First-principles data

W(110)/amorphous Al₂O₃/W(110) with an excess of 6.2 O atoms nm⁻², O atom (bonded to 3 Al at 1.82 to 1.88 Å; 2.8 Å from the defect's centre; 3.3 Å into the amorphous Al2O3 from the electrode's outer plane) at interstitial O (1.3 Å outside the electrode's outer plane) in a stack
functional: LAK ΔSCF on r2SCAN geometries
remark: atoms' shifts narrowly missed their lab check; one small model of the interface; the stack has a lower, rebuilt form
EB(O 1s, with defect) − EB(O 1s, same atom without defect): -0.17 eV

amorphous 10:1:1 indium-gallium-zinc oxide, O atom (neighbours In at 2.05 Å (which has 5 O), In at 2.07 Å (6 O), In at 2.13 Å (6 O); 3.35 Å from the defect) at an O vacancy holding one H (charge +1; as H on metal; the missing O was bonded to 2 In and 1 Ga; nearest metals Ga at 2.0 Å, In at 2.3 Å, In at 2.7 Å, Zn at 3.7 Å and Ga at 3.8 Å)
functional: r2SCAN ΔSCF
remark: not checked against measurements; a learned potential made the glass; without the cell's charged background, about 0.2 eV higher per unit of positive charge
O 1s chemical shift in binding energy, referenced to the average of all O sites in the defect-free film: -0.12 eV

bare Co(0001), O atom (bonded to Mo, and to 3 Co of the surface) of intact adsorbed MoOCl4, coverage 1.19 per nm²
functional: RPBE ΔSCF on r2SCAN+rVV10 geometries
remark: not checked against measurements; at best metastable, as a reacted form is lower
O 1s binding energy shift relative to O bonded to Mo in gas-phase MoOCl₄ (work function of the adsorbate-free surface added): -3.49 eV

amorphous Ga-Zn oxide (Ga:Zn = 5:1), O atom (of a hydroxyl; neighbours Ga at 1.94 Å (which has 3 O), Ga at 2.03 Å (6 O), Zn at 2.10 Å (5 O); H at 1.019 Å; 1.02 Å from the defect) at interstitial H (charge -1; as a hydroxyl; nearest metals Zn at 2.5 Å, Ga at 2.5 Å, Ga at 2.6 Å, Ga at 2.6 Å and Ga at 2.8 Å)
functional: LAK ΔSCF on r2SCAN geometries
remark: a learned potential made the glass; metals trap two of the electrons; without the cell's charged background, about 0.2 eV higher per unit of positive charge
O 1s chemical shift in binding energy, referenced to the average of all O sites in the defect-free film: 0.57 eV

baddeleyite (zirconium dioxide), Zr-site Ti complexed with O-site N (Ti_Zr–N_O), charge +3, on the O site with 3 Zr at 2.05 to 2.16 Å, atom: O with 1 N at 1.46 Å, 1 Ti at 1.98 Å and 2 Zr at 2.43 to 2.75 Å, 1.5 Å from the defect
functional: PBEsol ΔSCF on r2SCAN geometries
remark: such values missed their lab check
O 1s XPS chemical shift vs. the equivalent site in the defect-free crystal: 2.78 eV
ΔEB(O 1s) relative to the perfect-crystal O site average: 2.56 eV

zirconium orthosilicate (ZrSiO₄) in I4₁/amd, tetragonal, H interstitial complexed with a Zr monovacancy (Hᵢ–V_Zr), charge -1, atom: O with 1 H at 0.98 Å, 1 Si at 1.64 Å and 1 Zr at 2.31 Å, 1.0 Å from the defect
functional: PBEsol ΔSCF on r2SCAN geometries
remark: such values missed their lab check
O 1s binding energy shift with respect to the pristine bulk: 1.22 eV

amorphous Ga-Zn oxide (Ga:Zn = 1:1), O atom (neighbours Ga at 1.83 Å (which has 4 O), Zn at 1.96 Å (4 O), Zn at 2.10 Å (5 O), Zn at 2.19 Å (3 O); 2.8 Å from the defect) at interstitial H (charge -1; as H on metal; nearest metals Zn at 1.6 Å, Zn at 1.6 Å, Ga at 2.7 Å, Ga at 3.0 Å and Ga at 3.4 Å)
functional: r2SCAN ΔSCF
remark: not checked against measurements; a learned potential made the glass; usually not the lowest form at this charge; includes a lasting rearrangement of the glass; without the cell's charged background, about 0.2 eV higher per unit of positive charge
O 1s chemical shift in binding energy, referenced to the average of all O sites in the defect-free film: 0.20 eV

Al₂O₃/In₀.₅Ga₀.₅As(110) stack, O atom (bonded to 3 Al at 1.76 to 1.86 Å; 3.3 Å from the defect's centre; 1.7 Å into the amorphous Al2O3 from the interface) at a Ga dangling bond (backed by three As) with added F (charge 0; 0.6 Å into the In0.5Ga0.5As from the interface) in a stack
functional: PBEsol ΔSCF on HSE06 geometries
remark: atoms' shifts narrowly missed their lab check; one small model of the interface; the alloy is an ordered stand-in
O 1s core-electron binding energy shift (ΔCEBE), zeroed at the interior average of the amorphous Al₂O₃ film without the defect: -0.72 eV
initial-state term of the O 1s XPS chemical shift, measured from the mean peak position within the amorphous Al₂O₃ layer of the model without the defect: -0.35 eV
core-hole screening part of the oxygen 1s XPS peak shift from the mean position inside the defect-free amorphous Al₂O₃ layer: -0.37 eV

amorphous 3:2:1 indium-gallium-zinc oxide, O atom (of those within 4 Å) whose 1s level changes most at an O vacancy holding one H (charge +1)
functional: HSE06 ΔSCF on r2SCAN geometries
remark: not checked against measurements; a learned potential made the glass; without the cell's charged background, about 0.2 eV higher per unit of positive charge; some sites include a lasting rearrangement of the glass
mean O 1s binding energy of 25 sites minus that of all O atoms in the defect-free film: 0.48 eV
shift in O 1s core-electron binding energy (ΔCEBE) from the O average of the film without defects, minimum of 25 sites: -0.82 eV
O 1s BE shift vs. the defect-free film's O mean (highest of 25 sites): 1.63 eV
mean O 1s core-level binding-energy shift over the 3 sites bonded to 3 Ga (relative to the O mean in the defect-free film): 0.92 eV
O 1s core-level shift (CLS) from the mean O 1s binding energy of the defect-free film, averaged over the 4 sites with 2 In and 2 Ga nearest neighbours: 0.89 eV
O 1s core-level shift (CLS) from the mean O 1s binding energy of the defect-free film, averaged over the 5 sites with 3 In and 1 Ga nearest neighbours: 0.32 eV

amorphous 2:1:3 indium-gallium-zinc oxide, O atom (of a hydroxyl; neighbours Zn at 2.02 Å (which has 5 O), In at 2.17 Å (6 O), Zn at 2.18 Å (5 O); H at 0.981 Å; 0.98 Å from the defect) at interstitial H (charge +1; as a hydroxyl; nearest metals Zn at 2.4 Å, Ga at 2.4 Å, In at 2.4 Å, Zn at 2.6 Å and In at 2.7 Å)
functional: HSE06 ΔSCF on r2SCAN geometries
remark: a learned potential made the glass; includes a lasting rearrangement of the glass; without the cell's charged background, about 0.2 eV higher per unit of positive charge
O 1s chemical shift in binding energy, referenced to the average of all O sites in the defect-free film: 1.34 eV

hydroxylated (0001) slab of hexagonal La₂O₃ (OH coverage: 10.0 nm⁻²), surface O atom (bonded to H and 2 La, and to Ti of the adsorbate; 0.1 Å above the adsorbate-free surface's top heavy atom) beside the adsorbed product of the step O-H* + Ti(NMe2)4 → O-Ti(NMe2)3* + HNMe2, surface coverage 0.83 nm⁻²
functional: PBEsol ΔSCF on r2SCAN+rVV10 geometries
remark: its lab check passed, but had no case like this; one of several forms of this termination; the surface is metastable, as it has a lower form; the substrate's O line converged slowly; the product may have lower forms; a little less sure, as it converged slowly
binding energy offset of the oxygen 1s photoemission peak from the substrate's own peak: 2.20 eV

a-InZnO (In:Zn = 5:1), O atom (of a hydroxyl; neighbours Zn at 2.25 Å (which has 4 O), In at 2.25 Å (4 O), In at 2.40 Å (6 O); H at 0.973 Å; 0.97 Å from the defect) at interstitial H (charge -1; as a hydroxyl; nearest metals Zn at 2.5 Å, Zn at 2.7 Å, In at 2.8 Å, In at 2.8 Å and In at 2.9 Å)
functional: LAK ΔSCF on r2SCAN geometries
remark: a learned potential made the glass; it may ionize in a larger cell; metals trap two of the electrons, and in HSE06 such forms are almost never as stable as charge +1; without the cell's charged background, about 0.2 eV higher per unit of positive charge
O 1s chemical shift in binding energy, referenced to the average of all O sites in the defect-free film: 1.48 eV